* triclinic C₁₂H₉Br₃N₂Zn in P-1, no. 2: r²SCAN+rVV10 average Bader volume per N atom 13.8 Å3, average Bader volume per H atom 6.1 Å3, average Bader volume per Zn atom 12.9 Å3, average Bader volume per C atom 10.4 Å3, average Bader volume per Br atom 38.6 Å3
* tetragonal Mg₃PdAg₂ in P4/mmm, no. 123: r2SCAN average Bader volume per Mg atom 6.0 Å3, average Bader volume per Pd atom 28.0 Å3, average Bader volume per Ag atom 28.8 Å3